| compound | space group | functional | result |
|---|---|---|---|
| rhombohedral Pt2MnLa | R-3m | DFT (r2SCAN) | sizes of spin moments (with spin-orbit coupling, Mn) 3.99 μB |
| orthorhombic IrRuCoV | Pmmm | DFT (r2SCAN) | states at the Fermi level per eV per atom of its element (V 3d) 0.57; states at the Fermi level per eV per atom of its element (Co 3d) 1.06; states at the Fermi level per eV per atom of its element (Ru 4d) 1.01; states at the Fermi level per eV per atom of its element (Ir 5d) 0.59 |
| Sc2ZrO | Cmmm | DFT (r2SCAN) | formation energy -1.57 eV per atom |
| PrPd2Ge | Pnma | DFT (r2SCAN) | elastic constant (C11) 151 GPa; elastic constant (C12) 93.7 GPa; elastic constant (C13) 92.9 GPa; elastic constant (C22) 190 GPa; elastic constant (C23) 86.1 GPa; elastic constant (C33) 151 GPa |